First-principles data

crystal & symmetry & case & theory & result \\
\hline
CoCrO4 & I-4 & - & r2SCAN+U & highest magnetic moment on any atom 2.46 μB; volume magnetization μ0M 0.00 T; ferromagnetic stabilization energy relative to the lowest competing magnetic order -8 meV per magnetic atom \\
monoclinic Cs2VO6As & P21/m, monoclinic & - & DFT-r2SCAN & theoretical density 4.17 g/cm^3; energy above the convex hull of competing phases -11 meV atom⁻¹; atomisation energy per atom 4.71 eV per atom \\
LaAuSe2 & P2/c & - & DFT-PBEsol & theoretical density 7.71 g/cm^3; DOS at EF 0.11 per eV per atom \\
monoclinic CrK2Cl4 & P21/c, monoclinic & - & r2SCAN+rVV10 & highest magnetic moment on any atom 3.41 μB; volume magnetization μ0M 0.00 T; ferromagnetic stabilization energy relative to the lowest competing magnetic order -2 meV per magnetic atom \\
orthorhombic ordered InSb0.2As0.8 & Imm2, orthorhombic & - & DFT-r2SCAN & theoretical density 5.55 g/cm^3; energy above the convex hull of competing phases 11 meV atom⁻¹; atomisation energy per atom 2.95 eV per atom \\
trigonal HgLaNaF6 & P3, trigonal & - & r2SCAN+rVV10 & theoretical density 6.64 g/cm^3; energy above the convex hull of competing phases 0 meV atom⁻¹; atomisation energy per atom 4.51 eV per atom \\
tetragonal CrBe2O3 & P42/mmc, tetragonal & transition: Néel & r2SCAN+U fit to orders & Curie-Weiss temperature from energy mapping -1831 K; magnon bandwidth W from a fit to the energies of magnetic configurations 286 meV \\
cubic Pa4BiTe3 & Im-3m, cubic & nonmagnetic calculation & DFT-r2SCAN & theoretical density 11.97 g/cm^3; atomisation energy per atom 4.89 eV per atom; DOS at EF 2.747 per eV per atom \\